DFT results

When the band of the torsion of OH bonded to B (mixed with the skeletal bend at B bonded to three O; the lower in wavenumber of 2 such; 2 modes per cell) at the reacting site before the step B-O-H* + Hf(NMe2)4 → B-O-Hf(NMe2)3* + HNMe2 (earlier: BCl3 binds at O-H and loses Cl as HCl, then H2O replaces the grafted group's Cl with OH, releasing HCl (twice)) on α-cristobalite SiO$_2$(101) with a single-silanol density of 4.9 nm⁻² (1.6 nm² surface cell) is calculated with r2SCAN+rVV10 (remark: such values missed their lab check in r2SCAN+rVV10; less sure, as it couples to atoms that were held), the harmonic wavenumber of the lowest mode in the band is 491 cm-1, the maximum harmonic wavenumber among the band's modes is 511 cm-1, the harmonic wavenumber for polarization perpendicular to the surface is 498 cm-1 and the harmonic vibrational wavenumber for polarisation in the surface plane is 506 cm-1.